| Compound | System | Theory | Remark | Result |
|---|---|---|---|---|
| TS for inward diffusion of H at Ir(111) | end states: most stable surface site and most stable subsurface site down to 2.15 Å, moving atom: the most weakly adsorbed of 6 H per cell (10.3 nm⁻²), others remain adsorbed | rev-vdW-DF2 | the saddle leads to a state with another adatom moved | H height above the topmost atoms of the clean surface -1.13 Å; closest hydrogen–iridium contact distance 1.65 Å; d(H–H) to the nearest other atom of the adlayer 2.57 Å; Bader charge on H -0.02 e |
| the transition state for diffusion of H into the Pt(111) surface | the most weakly bound atom of an adsorbed layer of 14.8 H atoms/nm² (7 per cell), with the others left on the surface, between its most stable site on the surface and that up to 2.15 Å deep | rev-vdW-DF2 | - | H height above the topmost atoms of the clean surface -0.16 Å; closest hydrogen–platinum contact distance 1.74 Å; d(H–H) to the nearest other atom of the adlayer 2.44 Å; Bader charge on H -0.03 e |